[r2SCAN+rVV10] CsCuS (space group Cmcm): hole effective mass along the c axis = 0.24 mₑ, hole effective mass along a = 5.3 mₑ, hole eff. mass (b direction) = 38 mₑ
[r2SCAN+rVV10] LaCrTe3 (space group Pnma): hole eff. mass (b direction) = 0.36 mₑ, hole effective mass along a = 0.67 mₑ, hole effective mass along the c axis = 0.74 mₑ
[r2SCAN] Ca4MgAl2Si3O14 (space group P1): hole effective mass along a = 1.9 mₑ
[r2SCAN+rVV10] CdHCl3 (space group P21/m): hole eff. mass (b direction) = 0.73 mₑ, hole effective mass at 12° from the normal to the ab plane = 3.9 mₑ, effective mass of holes at 12° to the a-axis = 17 mₑ
[r2SCAN] Li2Mg3Si2 (space group R3m): in-plane (ab) hole effective mass = 0.27 mₑ, hole effective mass along the c axis = 1.1 mₑ
[r2SCAN] Mg4SnGe (space group R-3m): in-plane (ab) hole effective mass = 0.23 mₑ, hole effective mass along the c axis = 1.0 mₑ
[r2SCAN] LaYCu2O2Te2 (space group P4mm): in-plane (ab) hole effective mass = 0.41 mₑ, hole effective mass along the c axis = 2.2 mₑ
[r2SCAN+rVV10] Zn3PAt3 (space group Pm): hole eff. mass (b direction) = 0.39 mₑ, effective mass of holes at 11° to the a-axis = 2.1 mₑ, hole effective mass at 11° from the normal to the ab plane = 2.6 mₑ
[r2SCAN] K3RhF6 (space group C2/m): hole eff. mass (b direction) = 36 mₑ, effective mass of holes at 4° to the a-axis = 40 mₑ
[r2SCAN] BaLaZrN3 (space group P21/m): hole effective mass perpendicular to the bc plane = 0.43 mₑ, hole effective mass along the c axis = 1.2 mₑ, hole eff. mass (b direction) = 5.1 mₑ
[r2SCAN] Ce2P3N7 (space group C2/c): hole eff. mass (b direction) = 13 mₑ, hole effective mass at 2° from the c axis = 14 mₑ, effective mass of holes at 2° to the bc-plane normal = 34 mₑ
[r2SCAN+rVV10] Cl (space group Cmce): hole eff. mass (b direction) = 2.2 mₑ, hole effective mass along a = 4.6 mₑ, hole effective mass along the c axis = 4.8 mₑ
[r2SCAN+U] BiFe(AsO4)2 (space group I-4m2): in-plane (ab) hole effective mass = 0.47 mₑ, hole effective mass along the c axis = 7.8 mₑ
[r2SCAN+rVV10] KCdBr2F (space group P21/m): hole eff. mass (b direction) = 0.79 mₑ, m*h (2° off [101]) = 1.9 mₑ
[r2SCAN+rVV10] C15H10F2N2O5 (space group Pc): effective mass of holes at 4° to the a-axis = 6.2 mₑ, hole effective mass at 4° from the normal to the ab plane = 18 mₑ
[r2SCAN+rVV10] RbUS4 (space group C2/c): m*h (2° off [101]) = 5.0 mₑ, m*h (21° off [10−1]) = 17 mₑ
[r2SCAN+rVV10] Ag3Br2Cl3 (space group Cm): hole eff. mass (b direction) = 0.63 mₑ, hole effective mass at 4° from the c axis = 4.3 mₑ, effective mass of holes at 4° to the bc-plane normal = 27 mₑ
[r2SCAN+rVV10] TlIn2UCl8 (space group P2/m): hole effective mass at 7° from the c axis = 3.7 mₑ, hole eff. mass (b direction) = 5.6 mₑ, effective mass of holes at 7° to the bc-plane normal = 20 mₑ
[r2SCAN+U] AcFeTcO6 (space group P312): in-plane (ab) hole effective mass = 3.2 mₑ
[r2SCAN] Li4RuH6 (space group R-3c): in-plane (ab) hole effective mass = 8.5 mₑ, hole effective mass along the c axis = 11 mₑ
[r2SCAN+rVV10] hydrogen (H) (space group P63/mmc): in-plane (ab) hole effective mass = 11 mₑ, hole effective mass along the c axis = 2.4 mₑ
[r2SCAN] BaSiN2 (space group Cmce): hole effective mass along a = 0.67 mₑ, hole effective mass along the c axis = 0.72 mₑ, hole eff. mass (b direction) = 5.5 mₑ
[r2SCAN] Na2ZrGeO5 (space group P21/c): hole eff. mass (b direction) = 0.58 mₑ
[r2SCAN] TlPbO(AsO4) (space group C2/c): hole effective mass along a = 2.1 mₑ, hole eff. mass (b direction) = 3.5 mₑ, effective hole mass along the ab-plane normal = 6.2 mₑ
[r2SCAN+rVV10] Tl3Tb2SbSe6 (space group C2/m): hole effective mass at 7° from the c axis = 0.28 mₑ, effective mass of holes at 7° to the bc-plane normal = 0.49 mₑ, hole eff. mass (b direction) = 0.54 mₑ
[r2SCAN] rhombohedral lithium indium phosphate: in-plane (ab) hole effective mass = 12 mₑ, hole effective mass along the c axis = 7.7 mₑ
[r2SCAN+rVV10] SrLaCuSe2S (space group Cmcm): hole effective mass along a = 1.1 mₑ, hole eff. mass (b direction) = 1.4 mₑ, hole effective mass along the c axis = 3.0 mₑ
[r2SCAN] LiSi2BO6 (space group P21): m*h (25° off [101]) = 20 mₑ, hole eff. mass (b direction) = 21 mₑ, m*h (24° off [10−1]) = 48 mₑ
[r2SCAN+rVV10] K4La3BiS8 (space group R-3m): in-plane (ab) hole effective mass = 1.4 mₑ
[r2SCAN+rVV10] Ba2InAsSe5 (space group Cmc21): hole effective mass along a = 0.44 mₑ, hole effective mass along the c axis = 0.63 mₑ
[r2SCAN+rVV10] LiErIn2Cl6 (space group P21/c): effective hole mass along the ab-plane normal = 0.88 mₑ, hole effective mass along a = 3.2 mₑ, hole eff. mass (b direction) = 5.1 mₑ
[r2SCAN] SrHClF2 (space group P21/m): hole effective mass along a = 1.3 mₑ, hole eff. mass (b direction) = 1.4 mₑ